With r2SCAN, we obtain for hexagonal La2NaC3O9F [P-6m2] a length of lattice vector a of 5.099 Å, a c of 8.657 Å, a mass density of 4.258 g/cm³ and an avg. NN distance rNN of 1.558 Å.